Task: estimate the DFT (r2SCAN) result for La2 Pd3 Pt1 Sn4 (P-4m2).
Answer: Im ε_inter at ħω = 3 eV 9.0 and Im ε_inter at ħω = 5 eV 8.0

Task: estimate the DFT (r2SCAN) result for Cu1 Ga1 Ti1 (Imma).
Answer: hyperbolic bandwidth 0.00 eV and mean interband ε″ (800–2500 nm) 36

Task: estimate the DFT (r2SCAN) result for BaSr2(PO4)2 (R-3m).
Answer: electron occupation of the 5p subshell per barium atom 5.9, VBM-referenced center of mass of the occupied Ba 5p partial DOS -9.70 eV, electron occupation of the 3p subshell per phosphorus atom 1.0, VBM-referenced center of mass of the occupied P 3p partial DOS -4.62 eV, electron occupation of the 2p subshell per oxygen atom 5.2 and VBM-referenced center of mass of the occupied O 2p partial DOS -2.29 eV

Task: estimate the r²SCAN+rVV10 shifted to the HSE06 gap result for CH4N3Rb (Pnma).
Answer: refractive index n (λ → ∞) 1.72, clamped-ion dielectric permittivity ε(∞) 2.95, optical constant n at 589 nm 1.74, zero-frequency electronic birefringence Δn(0) 0.146, birefringence Δn at 589 nm 0.163 and Abbe coefficient 41

Task: estimate the r²SCAN+rVV10 result for Cs1 Cu2 P2 Rb3 (Pm).
Answer: average volume per atom 29.3 Å³ per atom

Q: What does DFT (r2SCAN) give for NiCr5S8 (P-1)?
A: The logarithmic volume derivative of the magnetic moment is 0.48 and the B is 83.2 GPa.

Q: What does DFT (r2SCAN) give for Al2 Ba1 Mg1 Zn1 (Imm2)?
A: The mean Ba Bader volume is 27.8 Å3, the mean Mg Bader volume is 8.8 Å3, the mean Zn Bader volume is 30.0 Å3 and the mean Al Bader volume is 28.0 Å3.

Task: estimate the r²SCAN+rVV10 result for C15H9F5N2O2SSe (P-1).
Answer: V_zz at the Se nucleus 31.0 ×10²¹ V/m², (V_xx − V_yy)/V_zz at the Se site 0.74, V_zz at the S nucleus -10.7 ×10²¹ V/m², (V_xx − V_yy)/V_zz at the S site 0.02, absolute value of eQV_zz/h at the sulfur nucleus 18.0 MHz and highest nuclear quadrupole resonance frequency of sulfur 9.00 MHz

Task: estimate the DFT (r2SCAN) result for Au2 Ge4 La3 Rh2 (Immm).
Answer: mean La Bader volume 21.8 Å3, mean Rh Bader volume 19.3 Å3, mean Au Bader volume 26.7 Å3 and mean Ge Bader volume 19.6 Å3

Task: estimate the DFT (r2SCAN) result for Cs4CdU3O12 (Im-3m).
Answer: electron occupation of the 5f subshell per uranium atom 2.5, VBM-referenced center of mass of the occupied U 5f partial DOS -1.77 eV, electron occupation of the 2p subshell per oxygen atom 4.7 and VBM-referenced center of mass of the occupied O 2p partial DOS -1.84 eV

Q: What does r²SCAN+rVV10 give for iridium-193 Mössbauer spectra of Cu1 Ir1 Te4 (C2/m)?
A: The Ir IS vs. Ir metal is -0.66 mm/s.

Task: estimate the r²SCAN+U result for K3Sc2MoO6 (C2/m).
Answer: electron occupation of the 2p subshell per oxygen atom 5.1 and VBM-referenced center of mass of the occupied O 2p partial DOS -3.05 eV

Q: What does DFT (r2SCAN) give for C1 S3 Sc8 Se4 (R-3m)?
A: The free-carrier plasma frequency is 2.76 eV, the v_F,rms is 3.90 ×10⁵ m/s, the electrical resistivity times electron MFP is 27.3 ×10⁻¹⁶ Ω m², the minimum plasma energy ħω_p is 2.26 eV, the highest plasma frequency ω_p in any direction is 2.98 eV and the ρλ along the most favorable axis is 23.8 ×10⁻¹⁶ Ω m².

Q: What does r²SCAN+rVV10 give for Ag1 Cs1 S3 Te1 (P21/c)?
A: The energy separation between the two highest valence bands is 0.00 eV.

Q: What does DFT (r2SCAN) give for Hf2RhIrBi2 (Pm)?
A: The shortest Rh–Bi bond length is 2.74 Å, the shortest Hf–Ir bond length is 2.75 Å, the shortest Hf–Rh bond length is 2.76 Å and the shortest Ir–Bi bond length is 2.77 Å.

Task: estimate the DFT (r2SCAN) result for Rb4SnO4 (P-1).
Answer: E_hull 0.0 meV/atom, crystal binding energy relative to isolated atoms 3.58 eV per atom, density 4.29 g cm⁻³ and energy of formation including the spin-orbit interaction -1.621 eV per atom